Simulation summary

We ran r2SCAN meta-GGA on C substituting for O in a Pt(111)/monoclinic HfO₂(010)/Pt(111) stack (1.3 Å from the outermost electrode layer at interface 1, site with 2 Hf + 1 Pt nearest neighbours, areal density 9.4×10¹³ cm⁻²) (remark: one site in one model; the defect moves or rebonds away from this site; only its sign was checked against measurements) and found that its electron barrier shift (positive for an increase in effective work function) is -0.18 eV.

When Cu (space group Fm-3m) (under (111)[-1-12] shear, all other stress components relaxed) is calculated with r2SCAN meta-GGA (remark: past the first instability in r2SCAN), the d(Cu–Cu) (most elongated Cu–Cu bond, shear strain γ = 14%) is 2.640 Å, the d(Cu–Cu) (most elongated Cu–Cu bond, shear strain γ = 17.5%) is 2.683 Å, the d(Cu–Cu) (most elongated Cu–Cu bond, shear strain γ = 21%) is 2.731 Å, the d(Cu–Cu) (most elongated Cu–Cu bond, shear strain γ = 24.5%) is 2.783 Å, the d(Cu–Cu) (most elongated Cu–Cu bond, shear strain γ = 28%) is 2.835 Å and the d(Cu–Cu) (most elongated Cu–Cu bond, shear strain γ = 31.5%) is 2.890 Å.

When gaseous Mo(cod)(CO)2⁺ (doublet, cation of: dicarbonyl(1,5-cyclooctadiene)molybdenum) is calculated with ωB97X-D3(BJ), the length of the shortest bond between central Mo and ligand C is 1.946 Å, the longest Mo(center)–C(ligand) distance is 2.400 Å, the C–Mo–C angle is 89 deg, the smallest C-Mo-cod angle is 94 degrees and the largest C-Mo-cod angle is 140 degrees.

We ran DFT-LDA on TiO₂ (rutile) ((111) thin film strained to match IrO₂ in plane, Cm phase, a ≤ b in the ideal rutile setting, single-domain state at 0 K, clamped (constant strain)) (remark: the same calculation in r2SCAN+rVV10 missed its lab check; functionals disagree on whether it's polar; its symmetry isn't settled; undoped rutile TiO2 comes out much too soft) and found that its effective dielectric constant perpendicular to the film plane over a ±1 MV/cm field range is 214, its field-induced polarization perpendicular to the film at 1 MV/cm, for the stiffer field polarity is 18.42 μC/cm² and its out-of-plane Wst at 1 MV/cm (stiffer field polarity) is 8.39 J/cm³.

We ran r²SCAN+rVV10 on zinc blende AlN with Mg on 8.33% of the cation sites and Ti on 8.33% of the cation sites (stress-free, one quasi-random Al40Mg4Ti4N48 cell) (remark: the same calculation in HSE06 missed its lab check) and found that its calculated energy gap (counting any defect levels) is 2.2 eV.

When the reaction Ni* + 2 H(Me2amd)(g) → Ni vacancy holding 2 H + Ni(Me2amd)2(g) (Me2amd = N,N'-dimethylacetamidinate) at a top Ni atom (originally bonded to 5 O) on clean NiO(100) surface (lateral cell area of 1.38 nm²) is calculated with rev-vdW-DF2//r²SCAN+rVV10 (remark: r2SCAN+rVV10 missed its lab check on which materials etch), the energy of the overall reaction per atom removed is 0.10 eV.

We ran LDA on r²SCAN+rVV10 geometries on a slab model of the tetragonal HfO₂ (112) surface (P42/nmc, free-standing, 8 cation layers) (indices based on a 3.6 × 3.6 × 5.2 Å unit cell, -1.5% in-plane biaxial strain, no adsorbates) (remark: not checked against measurements) and found that its parent-crystal energy at the film's strain, referenced to the bulk monoclinic P21/c phase at zero strain is 114.7 meV per cation.

When wurtzite GaN with 25% Be and 25% Sn on the cation sublattice (zero pressure, one Ga₂₄Be₁₂Sn₁₂N₄₈ SQS) is calculated with r²SCAN+rVV10 (remark: not checked against measurements), the a-axis lattice constant is 3.176 Å and the c lattice parameter is 5.135 Å.

When an unsupported (100) film with a thickness of 1.27 nm, made of CoAl (space group Pm-3m) (9 atomic layers, Al-terminated on both sides, T = 300 K, transport along [011]) is calculated with RPBE on rescaled PBEsol geometries (remark: not checked against measurements), the ballistic conductance per unit width at E − EF = -0.2 eV is 9.41 G₀/nm, the ballistic conductance per unit width at E − EF = -0.1 eV is 9.16 G₀/nm, the ballistic conductance per unit width at E − EF = +0.1 eV is 10.6 G₀/nm and the ballistic conductance per unit width at E − EF = +0.2 eV is 13.0 G₀/nm.

When an O atom (bonded to 4 In; 3.14 Å from the defect) at an O vacancy (charge 0; the missing O was bonded to 2 In and 1 Ga; nearest metals In at 1.7 Å, In at 1.7 Å, Ga at 2.6 Å, Ga at 3.1 Å and Ga at 3.3 Å) in amorphous In-Ga oxide (In:Ga = 2:1) is calculated with r2SCAN meta-GGA (remark: such values missed their lab check; a learned potential made the glass; it may ionize in a larger cell), the ¹⁷O quadrupole coupling constant (C_Q) is 2.61 MHz and the EFG asymmetry parameter η is 0.78.

When the N-N pair (N_{O}–N_{O}) in rutile SnO₂ (space group P4₂/mnm) (global-minimum configuration found for each charge state) is calculated with DD-r²SCAN (remark: the supercell may bias an open shell's anisotropy; not checked against measurements), the biaxial strain coefficient of the formation energy ((001) plane, tensile strain positive) in charge state +2, Fermi energy at the valence-band maximum is -9 meV/%, the dE_f/dε for uniaxial stress ∥ [100] (ε > 0 in tension, q = +2, EF = E_VBM, min. over orientations) is -48 meV/% and the maximum strain derivative of the defect formation energy over orientations, uniaxial tension along [100], charge state +2, Fermi level at the VBM is 44 meV/%.

When an isolated Zr⁰–Zr⁰ atom pair (state: lowest found, energy reference: free atoms) is calculated with scalar-relativistic Hartree-Fock (remark: not checked against measurements; the basis may hold a barely bound electron too tightly), the interaction energy at a separation of 0.35 Å is 6605.7 eV.